We ran HSE on monoclinic AlGa2Te3 [No. 12] and found that its high-frequency dielectric constant is 7.77, its refractive index is 2.79, its refractive index anisotropy (Δn) is 0.395, its reflectance R (hν < Eg) is 0.223 and its optical polarizability is 30.6 Å³ per formula unit.

When monoclinic C6H12MnN8O2 [No. 15] is calculated with r2SCAN+rVV10 and HSE06, the high-frequency dielectric constant is 2.77, the ionic dielectric constant is 1.61, the refractive index is 1.67, the refractive index anisotropy (Δn) is 0.332, the reflectance R (hν < Eg) is 0.062 and the optical polarizability is 24.3 Å³ per formula unit.

When monoclinic MnCO7S [No. 11] is calculated with HSE, the high-frequency dielectric constant is 3.32, the refractive index is 1.82, the refractive index anisotropy (Δn) is 0.260, the reflectance R (hν < Eg) is 0.085 and the optical polarizability is 12.3 Å³ per formula unit.

We ran r²SCAN on tetragonal PtNd2BaO5 [No. 127] and found that its high-frequency dielectric constant is 5.22, its ionic dielectric constant is 18.8, its refractive index is 2.28, its refractive index anisotropy (Δn) is 0.079, its reflectance R (hν < Eg) is 0.153 and its optical polarizability is 19.0 Å³ per formula unit.

When rhombohedral SrCo3C4O12 [No. 146] is calculated with r2SCAN+U and HSE06, the high-frequency dielectric constant is 3.01, the refractive index is 1.74, the refractive index anisotropy (Δn) is 0.195, the reflectance R (hν < Eg) is 0.072, the optical polarizability is 20.4 Å³ per formula unit and the highest polar longitudinal optical phonon frequency is 1609 cm⁻¹.

We ran HSE on cubic silver niobate [No. 221] and found that its high-frequency dielectric constant is 5.96, its refractive index is 2.44, its refractive index anisotropy (Δn) is 0.000, its reflectance R (hν < Eg) is 0.175 and its optical polarizability is 9.24 Å³ per formula unit.

We ran HSE on triclinic Bi2O5S [No. 1] and found that its high-frequency dielectric constant is 4.82, its refractive index is 2.20, its refractive index anisotropy (Δn) is 0.145, its reflectance R (hν < Eg) is 0.140 and its optical polarizability is 15.5 Å³ per formula unit.

We ran HSE on LaCu2O4 [C2/c] and found that its high-frequency dielectric constant is 5.81, its refractive index is 2.41, its refractive index anisotropy (Δn) is 0.544, its reflectance R (hν < Eg) is 0.171 and its optical polarizability is 12.4 Å³ per formula unit.